| Compound | Space group | Case | Method | Electron work function [eV] |
|---|---|---|---|---|
| MgRh2Bi4 | R-3m | (10-11) surface, 7.7 Å film | r2SCAN | 4.21 |
| Au8ZnAl2 | P-1 | (001) surface, 6.6 Å film | HSE06 | 4.70 |